an extra Mo atom in amorphous TeO2 (charge 0, mean over cells) was studied in DD-PBE0 on r2SCAN geometries (remark: not checked against measurements; a learned potential made the glass; a saddle is unconfirmed; a lower path may be missing), where its ΔE‡ for 10 Å migration from the lowest-energy site equals 4.87 eV.
interstitial Co in amorphous Nb2O5 (charge q = +2, average of all cells) was studied in DD-PBE0 on r2SCAN geometries (remark: not checked against measurements; a learned potential made the glass), where its ΔE‡ for 10 Å migration from the lowest-energy site equals 1.43 eV.